HSE06 gives the point defect Cu_Ga in α-gallium mononitride (charge +1, spin 3/2, about C3v symmetry, nucleus: Ga with 4 N at 1.93 to 1.98 Å, 3.2 Å from the atom with the most spin, mean of 3 alike) a nuclear quadrupole coupling constant (NQCC) of gallium-69 of 13.1 MHz, an asymmetry of the EFG tensor of 0.00, a spin density integrated over the atom's Voronoi cell of 0.001 electrons, a Ns↑ − Ns↓ in the atom's PAW sphere of -0.003 electrons, a local p-channel spin population (PAW-sphere projection) of -0.001 electrons and a Nd↑ − Nd↓ in the atom's PAW sphere of 0.007 electrons.
DD-PBE0 on HSE06 geometries predicts that the point defect Cr_Ga in β-gallium sesquioxide (charge +1, spin 1, on the Ga site with 6 O at a mean 2.00 Å, about Cs symmetry, nucleus: Ga with 6 O at 1.93 to 2.10 Å, 3.06 Å from the atom with the most spin, mean of 2 alike) has a nuclear quadrupole coupling constant (NQCC) of gallium-69 of 16.4 MHz and a spin density integrated over the atom's Voronoi cell of 0.005 electrons.